Calculated properties

| Crystal | Symmetry | Case | Theory | Remark | Result |
|---|---|---|---|---|---|
| silver (Ag) | Fm-3m, No. 225 | sheared along [-1-12] on (111), cell otherwise free to relax | RPBE | past the first instability in r2SCAN | shear stress based on instantaneous area at a shear strain γ of 14% 2.85 GPa; shear stress based on instantaneous area at a shear strain γ of 17.5% 3.34 GPa; shear stress based on instantaneous area at a shear strain γ of 21% 3.65 GPa; shear stress based on instantaneous area at a shear strain γ of 24.5% 3.73 GPa; shear stress based on instantaneous area at a shear strain γ of 28% 3.67 GPa; shear stress based on instantaneous area at a shear strain γ of 31.5% 3.47 GPa |
| rutile titanium dioxide | - | vanadium atom occupying a Ti lattice site, net spin moment: 1 μB for charge 0, 2 μB for charge -1 | DFT-r2SCAN | depends on the cell's size; the host also self-traps holes; such energies were too low in their lab check | photon energy of vertical emission on hole capture at charge -1, if radiative 0.97 eV |
| gas-phase dissociative ionization e⁻ + CoCp(NCMe) → CoCp + MeCN⁺ + 2 e⁻ | - | NCMe: acetonitrile | r²SCAN-D4//ωB97X-D3(BJ) | not checked against measurements; a ground state's spin is unsure | 0 K thermochemical threshold energy 13.65 eV |
| h-BN | P63/mmc | Be on B's site next to a vacancy of N, at the measured lattice, charge +1, spin 1/2, about Cs symmetry, nucleus: B with 3 N at 1.42 to 1.45 Å, 2.53 Å from the atom with the most spin | DD-PBE0 on HSE06 geometries | this charge is never the stable one | a_iso(¹¹B) 25.2 MHz; dipolar hyperfine coupling T of ¹¹B (A∥ = a_iso + 2T) 1.59 MHz; nuclear quadrupole coupling constant of ¹¹B 3.70 MHz; ∫(ρ↑ − ρ↓) dV over the atom's Voronoi cell 0.006 electrons |